Computed values

* In substituted at the Ru position in non-crystalline Ru₈₀P₂₀, average over sites: RPBE on r2SCAN geometries (remark: not checked against measurements; a learned potential made the glass; some hops end in hardly any well; only 2 sites gave a value; sites were chosen for an easy hop of the host's atom) hopping barrier to a neighbouring vacant Ru site 0.51 eV
* Ta substituted at the Ru position in non-crystalline Ru₄₆W₂₈N₂₆, average over sites: RPBE on r2SCAN geometries (remark: not checked against measurements; a learned potential made the glass; only 2 sites gave a value; sites were chosen for an easy hop of the host's atom) hopping barrier to a neighbouring vacant Ru site 0.80 eV